Calculated properties

## SbNbAs₂F₂ (P6̄m2)
LDA results
remark: doubtful: it includes the strain energy of another functional's geometry
formation enthalpy: -0.88 eV atom⁻¹

## Ge₂ZrSnO₆ (R3m), (101̄0)-plane biaxial strain: +1%
PBEsol results
elastic strain energy: 1.293 meV atom⁻¹
average of the two in-plane principal stresses (tension taken as positive): 1.656 GPa

## Al2PSb (R3m), +1.2% shear strain between [1-100] and [11-20]
PBEsol results
remark: without LO-TO splitting
highest Γ-point phonon frequency: 418 cm⁻¹

## IrCo (R3̄m), (0001)-plane biaxial strain: -0.75%
PBE results
remark: not the ground state
total magnetic moment per atom: 0.85 μ_B/atom

## Pb5SSe4 (I4/mmm), -0.75% biaxial strain in the (110) plane
MACE-MPA-0 (machine-learned potential) results
elastic strain energy: 1.191 meV atom⁻¹
average of the two in-plane principal stresses (tension taken as positive): -0.876 GPa

## TiCrCo₄ (F4̄3m)
PBE results
calculated band gap: 0.00 eV

## MgSnSeTe (P-6m2), at 1.5 GPa
LDA results
calculated band gap: 0.00 eV

## ZnSnO₂ (I4mm)
PBEsol results
ρ: 5.630 g/cm³
mean nearest-neighbor separation: 2.091 Å
unit-cell parameter a: 3.792 Å
c lattice constant: 8.866 Å
average of the 4 shortest interatomic distances from the Zn site: 2.076 Å